Simulation summary

gaseous Li(OMe) was studied in PBE0-D3(BJ), where its Li-O distance (centre to ligand) equals 1.580 Å, its intrinsic atomic orbital charge on the central Li equals 0.93 e and its Bader charge on the central Li equals 0.91 e.

gaseous Li(dmamp) (dmamp: 1-dimethylamino-2-methyl-2-propoxo) was studied in PBE0-D3(BJ), where its Li-O distance (centre to ligand) equals 1.688 Å, its Li-N distance (centre to ligand) equals 2.018 Å, its intrinsic atomic orbital charge on the central Li equals 0.87 e and its Bader charge on the central Li equals 0.90 e.

Within ωB97X-D3(BJ), gaseous Li(O2CH) (name: (formato)lithium) is found to have a Li-O distance (center to ligand) of 1.861 Å and a O-Li-O angle of 73 degrees.